Simulation summary

Calculations on Ga₁₉In₁₇N₃₆:Ca (10 nm thick) with HSE06 with charge correction, with the valence edge from PBE+U shifted to HSE06 yield a level above the valence edge of 0.5151 eV.
Calculations on the Sr impurity in GaN with VASP (PBE+U) yield a level above the valence edge of 0.9905 eV, a log10 of the hole capture coefficient of -7.11 cm³/s, a DLTS peak temperature of 452 K and a luminescence energy of 1.82 eV.